compound & symmetry & case & functional & remark & result \\
\hline
a-InGaZnO₄ cooled at a rate of 3 × 10¹² K/s & - & O atom (bonded to 2 In, 1 Ga and 1 Zn at 1.85 to 2.52 Å), pristine, quenched model 8 & r2SCAN meta-GGA & such values missed their lab check; a learned potential made the glass & C_Q(¹⁷O) 3.21 MHz; electric field gradient asymmetry parameter 0.33 \\
AlN(10-10), with one NH2 on each top Al and one H on each top N & - & C atom (in C2H5Al; bonded to 2 H, C and Al) of the adsorbed product of the step N-H* + N-AlEt2* → (N)2AlEt* + C2H6 (earlier: AlEt3 monomer binds at N-H and loses Et as C2H6), coverage 1.08 per nm² & PBEsol ΔSCF on r2SCAN+rVV10 geometries & its lab check passed, but had no case like this; the product may have lower forms & C 1s binding energy (referenced to the vacuum level of the adsorbate-free surface, calibrated to one measured line) 288.01 eV \\
one Bi atom on free-standing monolayer 1T-ZrS2 with two S vacancies, one in each face and as close as they can be & - & - & HSE06+rVV10 on r2SCAN+rVV10 geometries & not checked against measurements; may not be converged; the empty opening is metastable; leaving the opening costs more & Eb for penetration through the sheet, from the landing site 1.93 eV \\
amorphous organosilicate dielectric (SiCOH) averaging 0.67 methyl groups per silicon atom (simulated as Si₂₇C₁₈O₄₅H₅₄) & - & reaction Si-O + NH3 → Si-NH2 + H-O of one molecule with one Si-O bond, for one 1.63 Å Si–O bond chosen for its low-energy transition state, attacked Si coordinated by 4 O, leaving O by 2 Si, Si–O–Si angle 126° & PBE0-D3(BJ) on r2SCAN+rVV10 geometries & the glass is a bond-switching model & calculated zone-center band gap of the bare supercell before adding the molecule 7.88 eV; calculated zone-centre energy gap of the cell before the neighbouring molecule reacts 6.72 eV; calculated zone-center band gap of the transition-state supercell 7.05 eV; calculated zone-center band gap of the reacted supercell 7.47 eV \\
initially unpassivated aluminum (110) surface with chlorine adsorbed to an areal density of 2.2 atoms/nm² & - & reaction HCl(g) → Cl(surface) + 1/2 H2(g), surface unit cell of 0.90 nm² & rev-vdW-DF2//r2SCAN+rVV10 & r2SCAN+rVV10 missed its lab check & mean ΔE_rxn from zero up to this coverage -1.49 eV \\
gas-phase reaction WCl4 + NH3 → WCl3(NH2) + HCl & - & - & PBE0-D3(BJ) & not checked against measurements & ΔrH(298 K) 43.5 kJ mol⁻¹; entropy change of the reaction at 298 K and 1 bar 16 J/(mol K) \\
ruthenium silicide Ru₂Si & No. 62 & monocrystalline with (111) top facet, current flow in the plane of that facet and normal to [11̄0], zero surface specularity & r2SCAN + a Boltzmann size-effect model & not checked against measurements; its bulk resistivity comes from a calculation that missed its lab check & thin-film resistivity at 295 K and 5 nm thickness 61.3 uOhm cm; thin-film resistivity at 295 K and 10 nm thickness 52.9 uOhm cm; thin-film resistivity at 295 K and 20 nm thickness 48.8 uOhm cm \\
the intermediate in the aqueous cleavage of the Ge-F bond of Ge(OH)3-F by acid hydrolysis with H3O⁺ & - & 3 further explicit waters, etchant at 1 mol/L, associative path; at this point: adduct & B3LYP-D4/C-PCM & - & Ge–F distance to the leaving group 1.830 Å \\
amorphous HfO₂ with 6.7 OH/nm² & - & full inhibitor layer of ethanol (bound by EtOH + OH* → C2H5O* + H2O), A = 1.19 nm², θ = 5.9 molecules nm⁻² & rev-vdW-DF2//r2SCAN+rVV10 & r2SCAN+rVV10 missed its lab check on layers' densities and losses; one patch of a glass that a learned potential made & layer-averaged reaction energy per molecule -0.10 eV; adsorption reaction energy of the weakest-bound molecule in the layer (negative = exothermic) 0.09 eV \\
Ti(N(CH₃)₂)2/Al₃Ti(110) (Al-terminated) & - & - & rev-vdW-DF2 & this method missed its lab check & formation energy ΔEf with respect to solid titanium and gaseous CH₄, NH₃ and H₂ 1.30 eV \\
a free-standing (100) film of 2 cation layers cut from α-PbO2-type (Pbcn) TiO2 & - & indexed on a 4.5 × 5.5 × 4.9 Å cell, bare & HSE06 on r2SCAN+rVV10 geometries & not checked against measurements; the film left that phase as it relaxed, and what it became depends on the search & slab energy in excess of the bulk crystal divided by the total area of both surfaces 1.176 J/m²; absolute vacuum-level difference between the two surfaces 0.00 eV \\
unsupported (110) nanosheet of 9 cation layers taken from cubic rock-salt ZnO (Fm-3m) & - & no adsorbates & r2SCAN+rVV10 & not checked against measurements & average bond length of 4-fold coordinated surface O 2.08 Å; avg. Bader charge of surface O (CN = 4) -1.23 e \\